DFT results

Ba3ZnNb2O9 (P-3m1) / r2SCAN / m*_pol (electron) 2.3 m_0